First-principles data

Within r2SCAN, Os on In's site in zinc-blende InP (F-43m) (charge +1, atom: P with 1 Os at 2.27 Å and 3 In at 2.64 Å, 2.3 Å from the defect) is found to have a net Bader charge on P in the ground state of -0.55 e and a Δq_Bader(P) relative to the pristine bulk of 0.27 e.

Within r2SCAN, an additional phosphorus atom in the amorphous Mo₂C matrix (largest interstitial voids as initial sites, relaxed, arithmetic mean over sites) (remark: a learned potential made the glass) is found to have a Bader charge of P at rest of -0.90 e, a Bader volume of P at its equilibrium site of 14.6 Å³, an atomic magnetic moment of P at a local energy minimum of 0 μB and a dNN of P at its relaxed site of 2.28 angstrom.